Within CCSD(T) with measured sublimation enthalpies, the reaction Mo(C6H6)(CO)3(g) + 3/2 H2O2(g) → Mo(s) + C6H6(g) + 3 CO2(g) + 3/2 H2(g) is found to have a change in enthalpy on reaction, ΔH, at 298 K of -5.79 eV.
Within ωB97M(2) with measured sublimation enthalpies, the reaction 1/2 [RuCl4]2(g) + 4 HI(g) → Ru(s) + 2 I2(g) + 4 HCl(g) (remark: the same calculation in ωB97M-V missed its lab check) is found to have a change in enthalpy on reaction, ΔH, at 298 K of -1.73 eV.
Within ωB97M-V with measured sublimation enthalpies, the reaction Ir(C2H4)2Cp(g) + 1/2 H2(g) → Ir(s) + CpH(g) + 2 C2H4(g) (remark: this method missed its lab check) is found to have a change in enthalpy on reaction, ΔH, at 298 K of 0.06 eV.
Within ωB97M(2) with measured sublimation enthalpies, the reaction Rh(CH2CHCHCH2)Cp(g) + 25/2 H2(g) → Rh(s) + 9 CH4(g) (remark: the same calculation in ωB97M-V missed its lab check) is found to have a change in enthalpy on reaction, ΔH, at 298 K of -9.74 eV.